crystal	symmetry	functional	remark	ratio of bulk to shear moduli (K/G)	speed of longitudinal sound waves [km s⁻¹]	shear wave velocity [km s⁻¹]	average sound velocity [km s⁻¹]	θD [K]	minimal lattice thermal conductivity (k_min) [W/(m·K)]
AlSr2NaP3	C2/m	r2SCAN	-	1.51	5.46	3.23	3.58	370	0.80
SnMnBaS4	Fdd2	r²SCAN+rVV10	-	2.17	3.94	2.10	2.35	233	0.50
Hf2N2Te	P-3m1	r2SCAN	metallic, and in good metals electrons carry most of the heat	1.93	4.94	2.73	3.05	357	0.90
Fe3MnS4	P-43m	r2SCAN	-	1.67	4.24	2.45	2.72	299	0.69
HfNb2	I4/mmm	r2SCAN	metallic, and in good metals electrons carry most of the heat	5.17	4.12	1.62	1.83	203	0.57
La4Ni2Al5	P2/m	r2SCAN	metallic, and in good metals electrons carry most of the heat	3.35	3.99	1.84	2.08	215	0.52
AlIrSc	Pnma	r2SCAN	metallic, and in good metals electrons carry most of the heat	3.52	4.74	2.15	2.42	280	0.76
Mg5Ga4Ge	P4/mmm	r2SCAN	metallic, and in good metals electrons carry most of the heat	2.29	4.54	2.39	2.67	300	0.74